Simulation summary

crystal	space group	system	functional	density of states within about 0.4 eV of the Fermi level [states/eV per atom]
orthorhombic Ca2Ni	Pnma	-	OFR2	0.839
tetragonal La12Y3Sc	P4/mmm	neutral missing Y atom (site 2 of 2), 32-atom cell	DFT-r2SCAN	1.453
tetragonal RuRh2Al3	P4/mmm	neutral Rh on the Ru site, 24-atom cell	DFT-r2SCAN	0.215
tetragonal Zr3Ge	I-4	-	DFT-r2SCAN	0.916
Ti4GaC2	Cmcm	neutral Ga-on-C antisite, 42-atom cell	HSEsol	0.367
diamond cubic Sn	-	substitutional Ca dopant, 1 in 32	DFT-HSE06	0.220
cubic Y6In2CO	Fm-3m	S substituting for O, 1 in 4	r2SCAN+D3(BJ)-ATM	0.402
orthorhombic Sc2Nb3Ge3	Amm2	-	DFT-PBEsol	0.535